{"formula": "ScTi4N6", "sg": "Cmcm", "xc": "r²SCAN", "density of states at the Fermi level [per eV per atom]": 0.15}
{"formula": "Cs4OAt2", "sg": "I4/mmm", "xc": "r2SCAN with spin–orbit coupling", "valence-band spin splitting [meV]": 0.00, "valence-band spin-splitting strength αv [eV Å]": 0.00, "spin-splitting energy ΔE (CB) [meV]": 0.00, "spin-splitting coefficient αCB [eV Å]": 0.00}
{"formula": "Sr2PdAg3Sn4", "sg": "P-4m2", "case": "119Sn Mössbauer spectroscopy", "xc": "r²SCAN", "mean IS (vs. CaSnO3 or SnO2) [mm/s]": 2.03}
{"formula": "CsBiCuF6", "sg": "P1", "xc": "r2SCAN shifted to the HSE06 gap", "n at 589 nm along the indicatrix axis 28° from the crystallographic c axis": 1.48, "index of refraction at 589 nm along a principal axis tilted 32° from b": 1.51, "RI at 589 nm (vibration direction 37° from a)": 1.52}
{"formula": "CaRh6As4", "sg": "P-6m2", "xc": "r²SCAN", "unscreened intraband plasma energy [eV]": 2.97, "position of the lowest plasmon resonance [eV]": 21.51, "solar absorptance of an opaque sample [%]": 48, "visible light transmission (VLT) through a 10 nm film [%]": 21, "spectral width of the hyperbolic regime [eV]": 0.00, "⟨ε2^inter⟩ (800–2500 nm)": 26}
{"formula": "Li2CaPuF8", "sg": "I-4", "xc": "r2SCAN+U", "abs(m_spin) on Pu (SOC) [Bohr magnetons]": 3.41, "total spin moment (SOC included) [μB per formula unit]": 3.85}
{"formula": "NbFe2Pt3", "sg": "P4/mmm", "xc": "r²SCAN", "interband contribution to ε2 at 0.5 eV": 50, "interband contribution to ε2 at 0.75 eV": 53, "interband contribution to ε2 at 1 eV": 53, "interband contribution to ε2 at 1.25 eV": 51, "interband contribution to ε2 at 1.5 eV": 41, "interband contribution to ε2 at 2 eV": 30}
{"formula": "Mn5Rh6Zn", "sg": "Immm", "xc": "r²SCAN", "partial DOS of Mn 3d states at EF per eV and Mn atom": 0.44, "partial DOS of Rh 4d states at EF per eV and Rh atom": 0.80, "partial DOS of Zn 3d states at EF per eV and Zn atom": 0.016}
{"formula": "CaPd4Zn2Ga", "sg": "R-3m", "xc": "r²SCAN", "unscreened intraband plasma energy [eV]": 5.85, "smallest principal value of unscreened ħω_p [eV]": 4.82, "position of the lowest plasmon resonance [eV]": 10.94, "Q_LSP (−ε′/ε″) at 633 nm": 0.75, "solar absorptance of an opaque sample [%]": 32, "visible light transmission (VLT) through a 10 nm film [%]": 40}
{"formula": "BaMg2V2O8", "sg": "I4_1/acd", "xc": "r2SCAN shifted to the HSE06 gap", "threshold energy for direct absorption of 1 per micrometer [eV]": 5.27, "calculated absorption edge offset above Eg [eV]": 0.05, "threshold energy for direct absorption of 10 per micrometer [eV]": 5.31, "α at 589 nm (direct transitions only) [per μm]": 0.00, "maximum theoretical PV efficiency for a 0.5-micrometer-thick absorber (direct absorption only) [%]": 0.0}
{"formula": "Cs2PtHgH6", "sg": "P-3m1", "xc": "r²SCAN", "atomic volume [A^3/atom]": 25.4}
{"formula": "TiTa2Ge2", "sg": "P4/mbm", "xc": "r²SCAN", "R at λ = 450 nm [%]": 45, "R at λ = 550 nm [%]": 52, "R at λ = 633 nm [%]": 56, "R at λ = 650 nm [%]": 57}